rVV10 predicts that C14H24N2NiO15P4 (space group C2/c) (at 2 GPa) has a calculated bandgap energy of 2.14 eV.

DFT (PBEsol) gives LuInCr2O8 (space group P-3m1, #164) a Poisson's ratio (Voigt–Reuss–Hill average) of 0.324, a longitudinal sound speed in the polycrystalline material of 3.712 km s⁻¹, a speed of sound (shear waves, polycrystal) of 1.894 km s⁻¹ and a Debye temperature derived from elastic moduli of 247.1 K.

PBEsol+DMFT gives AlCo3 (space group R-3m, #166) a largest local d moment surviving at long times in the paramagnet of 0.633 Bohr magnetons, a largest instantaneous d-shell magnetic moment of 1.531 Bohr magnetons and a quasiparticle mass enhancement of 2.044.

DFT (PBEsol) gives Cu2CrGeSe4 (space group Pmn21, #31) a volume per atom of 21.6 Å^3/atom.

DFT (LDA) gives L12-ordered Cu3Ag a Poisson's ratio (Voigt–Reuss–Hill average) of 0.361, a longitudinal sound speed in the polycrystalline material of 4.881 km s⁻¹, a speed of sound (shear waves, polycrystal) of 2.274 km s⁻¹ and a Debye temperature derived from elastic moduli of 331.2 K.

DFT (r2SCAN) predicts that InAlSe2 (space group I-42d) (at 0.5 GPa) has a volume per atom of 27.4 Å^3/atom.

WC predicts that HfSiGe2O8 (space group C2/m, #12) has a calculated bandgap energy of 2.38 eV.

LDA+U predicts that Rb2FeF5 (space group P4/mmm, #123) (-3% uniaxial strain along [001]) has a net magnetic moment μ of 0.00 μ_B/atom.

DFT (PBEsol) predicts that Zn3STe2 (space group Imm2) (remark: doubtful) has an average electronic part of the relative permittivity of 8.270 and a static refractive index n(0) averaged over directions of 2.876.

DFT (LDA) gives AuCuZn2 (space group Pmmn, #59) a calculated bandgap energy of 0.00 eV.

PET-MAD-S 1.6 (machine-learned potential) predicts that Al8Pb (space group I4/mmm, #139) has a volume per atom of 17.8 Å^3/atom.

HLE16 predicts that AgAuZnSiSe4 (space group I-4, #82) has an electron effective mass m* of 0.17 m0.

DFT (LDA) predicts that Zr2Pt6B (space group Fm-3m, #225) (on the lattice of V2Pt6B) has a density of electronic states g(E) within roughly 0.2 eV on either side of the Fermi level of 1.105 states/eV per atom.

SCAN predicts that MgV2O4 (space group I41/amd) has a calculated bandgap energy of 0.00 eV.

DFT (LDA) predicts that TiZr2C2 (space group Immm) (+3% biaxial strain in the (001) plane, other dimensions held) has a calculated bandgap energy of 0.00 eV.

Experiment gives unstrained MoP (P-6m2) a density of 7.34 g/cm³. DFT (r2SCAN) gives MoP (space group P63/mmc, #194) (-2% biaxial strain in the (0001) plane) an a of 3.165 Å, a c of 6.490 Å, a theoretical density of 7.486 g/cc, an average nearest-neighbor distance of 2.444 Å, a d_min(Mo–first shell) of 2.444 Å and a d_max from Mo to its first coordination shell of 2.444 Å.

DFT (PBEsol) predicts that RhCo2Ni (space group Pmm2, #25) (+0.75% biaxial strain in the (001) plane) has a d_max from Co to its first coordination shell of 2.604 Å and a strain along the (001) plane normal of -0.578 %.

HSE06+D3(BJ) gives CH7In3O (space group P-1, #2) a calculated minimum direct energy gap of 2.361 eV.

MS-PBEl predicts that Au2Ag3 (space group R-3m, #166) has a formation energy per atom of -0.04 eV/atom.

DFT (r2SCAN) gives TaAu2 (space group Immm, #71) a volume per atom of 17.2 Å^3/atom.

OFR2 predicts that Zr2CoGe2 (space group C2/m, #12) has a density of electronic states g(E) within roughly 0.2 eV on either side of the Fermi level of 0.635 states/eV per atom.

WC predicts that HfMn2Sb2 (space group I4/mmm, #139) has a density of electronic states g(E) within roughly 0.2 eV on either side of the Fermi level of 0.670 states/eV per atom, a spin polarization P close to the Fermi level of -8.87 % and a maximum local spin moment of 2.948 Bohr magnetons.

DFT (r2SCAN) predicts that Y2Zr2Se3S3 (space group Pm) has a shear modulus (VRH average) of 30.92 GPa, a VRH Young's modulus of 73.35 GPa, a Poisson's ratio (Voigt–Reuss–Hill average) of 0.186, a longitudinal sound speed in the polycrystalline material of 4.226 km s⁻¹, a speed of sound (shear waves, polycrystal) of 2.625 km s⁻¹ and a Debye temperature derived from elastic moduli of 292.1 K.

DFT (LDA) predicts that Ga4N2AsSb (space group P-4m2) has a density of electronic states g(E) within roughly 0.2 eV on either side of the Fermi level of 0.235 states/eV per atom.